{"compound": "Hf diffusion along the Σ5 (210)[001] symmetric tilt grain boundary in fcc Ir", "method": "r²SCAN", "remark": "this method missed its lab check; may depend on the cell's width", "hafnium interstitial or interstitialcy migration barrier in the [12̄0] direction [eV]": 3.01}